{"formula": "1T-HfS2", "sg": "P-3m1", "case": "K_i center", "xc": "DD-RSH-CAM", "distance from the K atom to its nearest neighbour, S (charge +1) [Å]": 2.76}